When Ir growth on Ir(111) by thermal ALD with sequential exposures to Ir(hexafluoroacetylacetonate)(CO)2 and Si2H6 (doses: 10 Pa for 2 s then 100 Pa for 10 s, with 5 s purges, hfac: hexafluoroacetylacetonate) is calculated with a mean-field microkinetic model on rev-vdW-DF2 (worse than guessing on published processes) (remark: this model missed its lab check; the model has no sink for the precursor's carbon, so any that stays limits growth; no growth of Ir, with solid SiO2 favoured; that may be false, as this functional puts deposition too far uphill), the net Ir atom uptake per ALD cycle at 100 °C is 0.00 atoms/nm², the net Ir atom uptake per ALD cycle at 200 °C is 0.00 atoms/nm² and the net Ir atom uptake per ALD cycle at 300 °C is 0.00 atoms/nm².